| Compound | Case | Functional | Remark | Result |
|---|---|---|---|---|
| Ar-doped Σ11 (332)[1-10] symmetric tilt grain boundary in bcc Mo | one segregated atom for every 0.93 nm² of boundary | r2SCAN meta-GGA | not checked against measurements | free-surface segregation energy, ΔE_seg^FS, relative to substitutional solute in bulk Mo, with the solute where cleavage leaves it (negative = segregation favored) -7.38 eV |
| N_O near the a-HfO2/a-InGa3Zn2O8 interface | z = 2.3 Å into amorphous InGa3Zn2O8, with z = 0 at interface 1 | HSE06 hybrid DFT | one site in one model; the glass itself may hold the carrier; includes a wider rearrangement of the stack; this method missed its lab check | thermodynamic transition level ε(+1/0) relative to the valence band maximum of amorphous InGa3Zn2O8 2.31 eV; thermodynamic transition level ε(0/-1) relative to the valence band maximum of amorphous InGa3Zn2O8 2.53 eV |